r2SCAN+U gives monoclinic CoPO4·H2O (No. 15) a formation energy from the elements of -1.68 eV/atom. r²SCAN predicts that Hf3Al3C (Fd-3m) has a formation energy from the elements of -0.59 eV/atom. r2SCAN+rVV10 predicts that monoclinic BaPtBi (No. 12) has a formation energy from the elements of -0.86 eV/atom. r2SCAN+rVV10 gives monoclinic NaCuSbTe3 (No. 11) a formation energy from the elements of -0.33 eV/atom. r2SCAN+rVV10 predicts that trigonal CsInSnBr6 (No. 149) has a formation energy from the elements of -1.15 eV/atom. r2SCAN+rVV10 predicts that monoclinic Rb3Sc2PuSe6 (No. 12) has a formation energy from the elements of -1.84 eV/atom. r²SCAN predicts that trigonal PbCrOsO6 (No. 149) has a formation energy from the elements of -1.51 eV/atom. r²SCAN predicts that tetragonal CaRh4Sn6 (No. 121) has a formation energy from the elements of -0.60 eV/atom. r2SCAN+U gives orthorhombic Na2NiO2 (No. 36) a formation energy from the elements of -1.35 eV/atom. r²SCAN predicts that tetragonal EuSb2O4Cl (No. 123) has a formation energy from the elements of -1.98 eV/atom. r2SCAN+U gives triclinic Mn6O7F5 (No. 1) a formation energy from the elements of -2.27 eV/atom. r²SCAN gives cubic Ta2Ru6C (No. 225) a formation energy from the elements of -0.32 eV/atom. r2SCAN+rVV10 predicts that monoclinic Pb2Sn3Se6 (No. 12) has a formation energy from the elements of -0.47 eV/atom. r²SCAN predicts that orthorhombic K5InO4 (No. 59) has a formation energy from the elements of -1.46 eV/atom. r²SCAN gives tetragonal Ca2Pd3InGa4 (No. 115) a formation energy from the elements of -0.66 eV/atom. r²SCAN predicts that orthorhombic Ni2AuAl (No. 59) has a formation energy from the elements of -0.31 eV/atom. r2SCAN+U gives MgV3O4F4 (Pm) a formation energy from the elements of -2.92 eV/atom. r2SCAN+rVV10 predicts that triclinic C5H4Br13Cu5N (No. 2) has a formation energy from the elements of -0.25 eV/atom. r²SCAN predicts that YThPd2 (Amm2) has a formation energy from the elements of -0.86 eV/atom. r2SCAN+rVV10 predicts that monoclinic C17H17BrO5 (No. 4) has a formation energy from the elements of -0.27 eV/atom. r2SCAN+rVV10 gives orthorhombic BiSb (No. 44) a formation energy from the elements of -0.01 eV/atom. r²SCAN predicts that monoclinic NbSb3O8 (No. 7) has a formation energy from the elements of -1.90 eV/atom. r²SCAN predicts that tetragonal KLaZrO4 (No. 113) has a formation energy from the elements of -3.32 eV/atom. r2SCAN+U predicts that orthorhombic FrPu2Cl7 (No. 65) has a formation energy from the elements of -2.42 eV/atom.